Calculated properties

ordered Ta0.5Nb0.5Ru [#99], under biaxial strain of +1.5% in the (110) plane
functional: r²SCAN
remark: doubtful
elastic strain energy: 6.836 meV per atom

Ru5Si3 [#55], under biaxial strain of +1.6% in the (001) plane
functional: PET-OMat-S (machine-learned potential)
elastic strain energy: 6.432 meV per atom
half-trace of the in-plane stress tensor (compression negative): 4.699 GPa

SnTiSr2O6 [#87], under biaxial strain of -4.5% in the (100) plane
functional: MACE-MPA-0 (machine-learned potential)
elastic strain energy: 56.95 meV per atom
half-trace of the in-plane stress tensor (compression negative): -16.96 GPa

Al2GaIn2Sb5 [#160], -0.5% uniaxial deformation along [1-100]
functional: GGA-PBE
elastic strain energy: 0.137 meV per atom
longitudinal stress in uniaxial tension (+) or compression (−): -0.282 GPa

NbTa2CN2 [#44], under biaxial strain of +2% in the (001) plane
functional: PET-OMat-S (machine-learned potential)
elastic strain energy: 15.30 meV per atom
half-trace of the in-plane stress tensor (compression negative): 9.853 GPa

CoTi [#221], under biaxial strain of -4.5% in the (001) plane, other dimensions fixed
functional: PET-OMat-S (machine-learned potential)
remark: not the ground state
elastic strain energy: 58.61 meV per atom
half-trace of the in-plane stress tensor (compression negative): -17.17 GPa

FeCuCa2O4 [#123], under biaxial strain of +3.6% in the (001) plane, other dimensions fixed
functional: SevenNet-l3i5 (machine-learned potential)
elastic strain energy: 37.13 meV per atom
half-trace of the in-plane stress tensor (compression negative): 12.64 GPa

ordered CdS0.25Se0.75 [#8], +1% uniaxial deformation along [010]
functional: MACE-MPA-0 (machine-learned potential)
elastic strain energy: 0.333 meV per atom
longitudinal stress in uniaxial tension (+) or compression (−): 0.366 GPa

Al2GaYO6 [#155], under biaxial strain of +3% in the (0001) plane
functional: SevenNet-l3i5 (machine-learned potential)
elastic strain energy: 21.97 meV per atom
half-trace of the in-plane stress tensor (compression negative): 10.65 GPa

cesium hexabromoselenate(IV) (Cs2SeBr6) [#225], under biaxial strain of -1% in the (001) plane
functional: GGA-PBE
elastic strain energy: 0.509 meV per atom
half-trace of the in-plane stress tensor (compression negative): -0.245 GPa

SnGeSb4Te8, freestanding sheet, +1.6% in-plane uniaxial strain perpendicular to the shortest lattice vector
functional: PET-OMat-S (machine-learned potential)
elastic strain energy: 0.935 meV per atom
σ_2D (uniaxial, tensile positive): 0.809 N/m

Pd2Mn [#62], under biaxial strain of -1% in the (001) plane
functional: MACE-MPA-0 (machine-learned potential)
elastic strain energy: 2.284 meV per atom
half-trace of the in-plane stress tensor (compression negative): -2.418 GPa

ordered Sn0.5Si0.5O2 [#5], -3% uniaxial deformation along [001]
functional: GGA-PBE
elastic strain energy: 1.911 meV per atom
longitudinal stress in uniaxial tension (+) or compression (−): -0.945 GPa

zinc-blende cadmium monosulfide, under biaxial strain of -1.5% in the (001) plane, other dimensions fixed
functional: PET-OMat-S (machine-learned potential)
elastic strain energy: 4.334 meV per atom
half-trace of the in-plane stress tensor (compression negative): -1.829 GPa

FeCdTe2 [#115], under biaxial strain of +1% in the (001) plane
functional: MACE-MPA-0 (machine-learned potential)
elastic strain energy: 0.863 meV per atom
half-trace of the in-plane stress tensor (compression negative): 0.432 GPa

silicon diphosphate (SiP2O7) [#176], under biaxial strain of +3% in the (0001) plane
functional: LDA
elastic strain energy: 9.576 meV per atom
half-trace of the in-plane stress tensor (compression negative): 4.347 GPa